Simulation summary

Q: What does Boltzmann equation in the hybrid HSE06 give for tricalcium aluminate (Ca3Al2O6) (space group I4/mmm, no. 139)?
A: The wave-like tunneling fraction of κL at 300 K from the Boltzmann transport equation with HSE06 is 12.33 %, the κL,max/κL,min at 300 K (HSE06, BTE) is 1.83, the smallest principal value of the HSE06 BTE lattice thermal conductivity tensor at 300 K is 4.30 W/mK, the mode-averaged phonon linewidth normalized by frequency at 300 K with the HSE06 hybrid functional is 2.8 % and the direction-averaged lattice thermal conductivity κ_lat at 300 K from the HSE06 phonon BTE is 6.69 W/mK.

Q: What does Boltzmann equation in the hybrid HSE06 give for ilmenite-type zinc metagermanate?
A: The wave-like tunneling fraction of κL at 300 K from the Boltzmann transport equation with HSE06 is 4.26 %, the maximum-to-minimum directional phonon thermal conductivity ratio at 300 K from HSE06 is 1.59, the phonon thermal conductivity κph at 300 K in the direction of poorest heat conduction, calculated with HSE06 is 6.38 W/mK, the mode-averaged phonon linewidth normalized by frequency at 300 K with the HSE06 hybrid functional is 1.9 % and the direction-averaged lattice thermal conductivity κ_lat at 300 K from the HSE06 phonon BTE is 8.91 W/mK.

Q: What does Boltzmann equation in the hybrid HSE06 give for LaZnPO (space group R-3m, no. 166)?
A: The wave-like tunneling fraction of κL at 300 K from the Boltzmann transport equation with HSE06 is 1.93 %, the κL,max/κL,min at 300 K (HSE06, BTE) is 1.62, the smallest principal value of the HSE06 BTE lattice thermal conductivity tensor at 300 K is 6.18 W/mK, the average phonon broadening relative to mode frequency at 300 K from the BTE with the HSE06 hybrid functional is 2.32 % and the orientation-averaged phonon thermal conductivity at 300 K calculated with the HSE06 hybrid functional is 8.73 W/mK.

Q: What does Boltzmann equation in the hybrid HSE06 give for SrBi3Fe3TiO12 (space group R3, no. 146)?
A: The wave-like tunneling fraction of κL at 300 K from the Boltzmann transport equation with HSE06 is 34.21 % and the mode-averaged phonon linewidth normalized by frequency at 300 K with the HSE06 hybrid functional is 5.2 %.

Q: What does Boltzmann equation in the hybrid HSE06 give for K2NaBP2 (space group C2/m, no. 12)?
A: The wave-like tunneling fraction of κL at 300 K from the Boltzmann transport equation with HSE06 is 26.16 %, the κL,max/κL,min at 300 K (HSE06, BTE) is 1.46, the smallest principal value of the HSE06 BTE lattice thermal conductivity tensor at 300 K is 0.68 W/mK, the average phonon broadening relative to mode frequency at 300 K from the BTE with the HSE06 hybrid functional is 4.81 % and the orientation-averaged phonon thermal conductivity at 300 K calculated with the HSE06 hybrid functional is 0.86 W/mK.

Task: estimate the Boltzmann equation in the hybrid HSE06 result for Gd2S3-type yttria.
Answer: wave-like tunneling fraction of κL at 300 K from the Boltzmann transport equation with HSE06 21.65 %, κL,max/κL,min at 300 K (HSE06, BTE) 2.65, smallest principal value of the HSE06 BTE lattice thermal conductivity tensor at 300 K 1.62 W/mK, average phonon broadening relative to mode frequency at 300 K from the BTE with the HSE06 hybrid functional 4.88 % and orientation-averaged phonon thermal conductivity at 300 K calculated with the HSE06 hybrid functional 2.91 W/mK
In experiments on Y2O3 (Ia-3), the thermal conductivity is 13.4 W/(m K) (single crystal, undoped).

Task: estimate the Boltzmann equation in the hybrid HSE06 result for SrCa3O4 (space group Pm-3m, no. 221).
Answer: wave-like tunneling fraction of κL at 300 K from the Boltzmann transport equation with HSE06 3.70 %, κL,max/κL,min at 300 K (HSE06, BTE) 1.00, smallest principal value of the HSE06 BTE lattice thermal conductivity tensor at 300 K 10.50 W/mK, average phonon broadening relative to mode frequency at 300 K from the BTE with the HSE06 hybrid functional 2.93 %, direction-averaged lattice thermal conductivity κ_lat at 300 K from the HSE06 phonon BTE 10.50 W/mK and HSE06 mean lattice thermal conductivity κ_lat at 300 K including boundary scattering in 20 nm grains 3.78 W/mK

Q: What does Boltzmann equation in the hybrid HSE06 give for Zn2BeO3 (space group Imm2, no. 44)?
A: The wave-like tunneling fraction of κL at 300 K from the Boltzmann transport equation with HSE06 is 1.48 %, the κL,max/κL,min at 300 K (HSE06, BTE) is 1.15, the smallest principal value of the HSE06 BTE lattice thermal conductivity tensor at 300 K is 20.35 W/mK, the average phonon broadening relative to mode frequency at 300 K from the BTE with the HSE06 hybrid functional is 1.19 % and the orientation-averaged phonon thermal conductivity at 300 K calculated with the HSE06 hybrid functional is 22.3 W/mK.

Task: estimate the Boltzmann equation in the hybrid HSE06 result for Al2GeSe (space group I-42d, no. 122).
Answer: wave-like tunneling fraction of κL at 300 K from the Boltzmann transport equation with HSE06 1.13 %, κL,max/κL,min at 300 K (HSE06, BTE) 1.07, smallest principal value of the HSE06 BTE lattice thermal conductivity tensor at 300 K 21.21 W/mK, average phonon broadening relative to mode frequency at 300 K from the BTE with the HSE06 hybrid functional 0.80 %, direction-averaged lattice thermal conductivity κ_lat at 300 K from the HSE06 phonon BTE 22.15 W/mK and HSE06 mean lattice thermal conductivity κ_lat at 300 K including boundary scattering in 20 nm grains 4.18 W/mK

Q: What does Boltzmann equation in the hybrid HSE06 give for Zn4BeS5 (space group I-4m2, no. 119)?
A: The wave-like tunneling fraction of κL at 300 K from the Boltzmann transport equation with HSE06 is 1.00 %, the κL,max/κL,min at 300 K (HSE06, BTE) is 1.36, the phonon thermal conductivity κph at 300 K in the direction of poorest heat conduction, calculated with HSE06 is 15.5 W/mK, the average phonon broadening relative to mode frequency at 300 K from the BTE with the HSE06 hybrid functional is 1.30 % and the direction-averaged lattice thermal conductivity κ_lat at 300 K from the HSE06 phonon BTE is 19.22 W/mK.

Q: What does Boltzmann equation in the hybrid HSE06 give for MgZnS2 (space group P-4m2)?
A: The wave-like tunneling fraction of κL at 300 K from the Boltzmann transport equation with HSE06 is 0.52 %, the κL,max/κL,min at 300 K (HSE06, BTE) is 1.25, the phonon thermal conductivity κph at 300 K in the direction of poorest heat conduction, calculated with HSE06 is 15.0 W/mK, the average phonon broadening relative to mode frequency at 300 K from the BTE with the HSE06 hybrid functional is 0.94 % and the direction-averaged lattice thermal conductivity κ_lat at 300 K from the HSE06 phonon BTE is 17.50 W/mK.

Q: What does Boltzmann equation in the hybrid HSE06 give for spinel nickel germanate?
A: The wave-like tunneling fraction of κL at 300 K from the Boltzmann transport equation with HSE06 is 2.00 % and the average phonon broadening relative to mode frequency at 300 K from the BTE with the HSE06 hybrid functional is 1.10 %.